## polar o-ZrO₂ with 6.25% of the cations replaced by Pr and 1.56% of the O sites left vacant as compensation, stress-free, one quasi-random Zr30Pr2O63 cell, single domain, axis 1 the long one and 3 along the polarization as counted from fluorite
r2SCAN meta-GGA results
remark: not checked against measurements
piezoelectric constant d33: -2.2 pm/V
piezoelectric constant d31: -3.7 pm/V
piezoelectric constant d32: -3.3 pm/V
piezoelectric constant d15: -4.7 pm/V
piezoelectric constant d24: 8.6 pm/V
piezoelectric constant d33,f of a clamped film (along c): -4.37 pm/V

## wurtzite Al₀.₇₅Sc₀.₂₅N with Be on 18.8% of the cation sites and compensating vacancies on 6.25% of the N sites, stress-free, one quasi-random Al27Sc12Be9N45 cell, single domain
DFT-LDA results
remark: the same calculation in r2SCAN+rVV10 missed its lab check
piezoelectric constant d33: 38.1 pm/V
piezoelectric constant d31: -13.5 pm/V
piezoelectric constant d15: -1.1 pm/V
piezoelectric constant d33,f of a clamped film (along c): 17.39 pm/V

## B4 Al₀.₇₅Sc₀.₂₅N with 4.17% cation deficiency and 4.17% nitrogen deficiency in the form of charge-compensating vacancies, stress-free, one quasi-random Al34Sc12N46 cell, single domain
HSE06 hybrid DFT results
piezoelectric constant d33: 27.2 pm/V
piezoelectric constant d31: -8.2 pm/V
piezoelectric constant d15: -1.7 pm/V
piezoelectric constant d33,f of a clamped film (along c): 16.64 pm/V

## wurtzite AlN co-doped with Ca (8.33% of cation sites) and V (4.17% of cation sites), stress-free, one quasi-random Al42Ca4V2N48 cell, single domain
DFT-LDA results
remark: the same calculation in r2SCAN+rVV10 missed its lab check
piezoelectric constant d33: 9.0 pm/V
piezoelectric constant d31: -3.6 pm/V
piezoelectric constant d15: -3.5 pm/V
piezoelectric constant d33,f of a clamped film (along c): 5.99 pm/V

## wurtzite Al₀.₈₃Sc₀.₁₇N containing 8.33 at.% gadolinium relative to total cations, stress-free, one quasi-random Al36Sc8Gd4N48 cell, single domain
HSE06 hybrid DFT results
remark: the same calculation in r2SCAN+rVV10 missed its lab check
piezoelectric constant d33: 13.6 pm/V
piezoelectric constant d31: -5.3 pm/V
piezoelectric constant d15: -3.2 pm/V
piezoelectric constant d33,f of a clamped film (along c): 8.37 pm/V

## Sc-substituted wurtzite AlN (41.7% of all cation sites) with substitution limited to every second c-plane cation layer, stress-free, Al28Sc20N48 cell, single domain
r2SCAN meta-GGA results
piezoelectric constant d33: 15.8 pm/V
piezoelectric constant d31: -6.2 pm/V
piezoelectric constant d15: -3.5 pm/V
piezoelectric constant d33,f of a clamped film (along c): 8.47 pm/V

## polar orthorhombic ZrO₂ whose cation sites are 12.5% Gd and 6.25% Si, with 3.12% of the O sites vacant to compensate, stress-free, one quasi-random Zr26Gd4Si2O62 cell, single domain, axis 1 the long one and 3 along the polarization as counted from fluorite
DFT-LDA results
remark: not checked against measurements; the polar phase is strongly distorted; functionals disagree widely
piezoelectric constant d33: -2.1 pm/V
piezoelectric constant d33,f of a clamped film (along c): -1.67 pm/V

## wurtzite Al0.75Sc0.25N with P on 4.17% of the anion sites, stress-free, one quasi-random Al36Sc12P2N46 cell, single domain
r2SCAN meta-GGA results
remark: the same calculation in r2SCAN+rVV10 missed its lab check
piezoelectric constant d33: 11.1 pm/V
piezoelectric constant d31: -4.1 pm/V
piezoelectric constant d15: -2.3 pm/V
piezoelectric constant d33,f of a clamped film (along c): 7.45 pm/V

## wurtzite Al₀.₆₇Sc₀.₃₃N containing 8.33 at.% lanthanum relative to total cations, stress-free, one quasi-random Al28Sc16La4N48 cell, single domain
HSE06 hybrid DFT results
remark: the same calculation in r2SCAN+rVV10 missed its lab check
piezoelectric constant d33: 20.2 pm/V
piezoelectric constant d31: -7.8 pm/V
piezoelectric constant d15: -4.8 pm/V
piezoelectric constant d33,f of a clamped film (along c): 11.29 pm/V

## wurtzite GaN with Sb on 33.3% of the cation sites, stress-free, one quasi-random Ga32Sb16N48 cell, single domain
r2SCAN meta-GGA results
remark: the same calculation in r2SCAN+rVV10 missed its lab check; functionals disagree widely
piezoelectric constant d33: -4.8 pm/V
piezoelectric constant d33,f of a clamped film (along c): -5.57 pm/V

## wurtzite AlN co-doped with Ca (8.33% of cation sites) and Ta (4.17% of cation sites), stress-free, one quasi-random Al42Ca4Ta2N48 cell, single domain
DFT-LDA results
remark: the same calculation in r2SCAN+rVV10 missed its lab check
piezoelectric constant d33: 9.8 pm/V
piezoelectric constant d31: -3.9 pm/V
piezoelectric constant d15: -3.8 pm/V
piezoelectric constant d33,f of a clamped film (along c): 6.46 pm/V

## wurtzite AlN with Ca on 4.17% of the cation sites and O on 4.17% of the anion sites, stress-free, one quasi-random Al46Ca2N46O2 cell, single domain
HSE06 hybrid DFT results
remark: the same calculation in r2SCAN+rVV10 missed its lab check
piezoelectric constant d33: 6.4 pm/V
piezoelectric constant d31: -2.6 pm/V
piezoelectric constant d15: -3.0 pm/V
piezoelectric constant d33,f of a clamped film (along c): 4.69 pm/V